Calculated properties

RbK3Np2Se6 [C2/m] / HSE06 / computed smallest direct gap: 1.76 eV